Calculated properties

r2SCAN run on Y3Cu2 (Cmmm), (001)-oriented surface, top layer YCu2, then 2 Y and, on the other side, top layer 2 Y, then YCu2 finished: mean surface excess energy per unit area = 1.19 J/m^2, isotropic part of the mean tensile surface stress = 1.1 N/m
HSE06 run on CsHoCdTe3 (Cmcm), Cs vacancy (remark: 4f levels left out) finished: transition level ε(0/−) measured from the VBM = 0.05 eV, transition level ε(0/−) measured down from the CBM = 2.15 eV
r2SCAN run on Al2WO6 (P42/mnm), (001)-oriented surface, top layer AlO2, then WO2 finished: surface relaxation Δz of the outer Al atoms (relative to the slab center, outward positive) = -0.27 Å, surface relaxation Δz of the outer O atoms (relative to the slab center, outward positive) = -0.01 Å
HSE06 run on Cr2ZrO8 (P-3m1) finished: calculated energy band gap of an isolated layer = 3.47 eV
r2SCAN run on 6H-zinc(II) sulfide, (11-20)-oriented surface, top layer ZnS, then ZnS, from the bulk band edges finished: E_vac − E_CBM = 3.6 eV; vs observed: ZnS (zincblende, F-43m): electron affinity 3.9 eV
r2SCAN run on SrFe2OS2 (Pmmn), (011)-oriented surface, top layer FeS2, then Sr finished: E_surf = 0.5 J/m^2
r2SCAN+rVV10 with HSE06 band edges run on In2Se3 (Cc), Fe on In's site, site 4a at 0.03 0.26 0.5 finished: unpaired electron count at charge 0 = 5, unpaired electron count at charge -1 = 4
r2SCAN with HSE06 band edges run on Mg2HfO4 (C2/m), Mg self-interstitial, growth conditions giving the lowest defect formation energy finished: formation energy E_f of the defect with charge +2 for a Fermi level at the top of the valence band = -7.29 eV, formation energy E_f of the defect with charge +1 for a Fermi level at the top of the valence band = -2.70 eV, formation energy E_f of the defect with charge 0 for a Fermi level at the top of the valence band = 2.72 eV
DD-RSH-CAM run on IGZO (R3m), Gd-for-In substitution finished: free-to-bound emission linewidth at 300 K (electron capture in charge state +1) = 0.66 eV
r2SCAN run on CoNiSi4 (P4/mmm), dilute C-for-Si substitution (remark: with a chemical potential of -0.32 eV for the replaced atom) finished: dissolution energy from the elemental solute = 4.05 eV
r2SCAN run on V12CrSi3 (Pmmm), (100)-oriented surface, top layer a half-occupied layer of V, then V4Si2 finished: WF = 3.9 eV
r2SCAN run on ordered NbGe0.5Si0.5Sb (P-4m2), (101)-oriented surface, top layer a half-occupied layer of Sb, then Sb and Si finished: WF = 4.7 eV
r2SCAN run on SrLaZn2Si2 (P-3m1), (10-10)-oriented surface, top layer a half-occupied layer of SrLa, then ZnSi finished: E_surf = 1.4 J/m^2
r2SCAN run on antimony(III) oxychloride (P21/c), (010)-oriented surface, top layer Sb, then O finished: E_surf = 0.2 J/m^2
r2SCAN with HSE06 band edges run on m-lanthanum orthovanadate, La on the vanadium site finished: unpaired electron count at charge +4 = 0.00, unpaired electron count at charge +2 = 0.00, unpaired electron count at charge +1 = 1, unpaired electron count at charge 0 = 0.00, unpaired electron count at charge -2 = 0.00
HSE06 run on K2Zr(BO3)2 (R-3m), Zr on the K site finished: transition level ε(3+/2+) measured from the VBM = 2.40 eV, transition level ε(3+/2+) measured down from the CBM = 2.89 eV, transition level ε(2+/+) measured from the VBM = 3.51 eV, transition level ε(2+/+) measured down from the CBM = 1.79 eV, transition level ε(+/0) measured from the VBM = 4.39 eV, transition level ε(+/0) measured down from the CBM = 0.91 eV